Computed values

DFT (r2SCAN) predicts that Ba4TeI4 (space group C2/m, #12) has an elastic Debye temperature of 122.4 K. DFT (r2SCAN) predicts that Ti5C2N3 (space group Immm, #71) has an elastic Debye temperature of 977.6 K. PET-OMat-S (machine-learned potential) gives Sc2ZrNiCu2AlGa2 (space group Amm2) an elastic Debye temperature of 372.9 K. DFT-PBEsol predicts that Ca2ScCu9 (space group C2/m) has an elastic Debye temperature of 340.0 K. DFT-PBEsol predicts that MnFe2Ge (space group F-43m) has an elastic Debye temperature of 504.9 K. MACE-MPA-0 (machine-learned potential) predicts that HgGePAs (space group Cc, #9) has an elastic Debye temperature of 190.8 K. MACE-MPA-0 (machine-learned potential) predicts that CsRbHg3Sn2S8 (space group P1, #1) (remark: doubtful: it relaxed to a cell whose proportions differ from the given one's by over 8%) has an elastic Debye temperature of 97.83 K. hybrid DFT (HSE06) predicts that Mo5Al (space group C2/m) has an elastic Debye temperature of 484.1 K.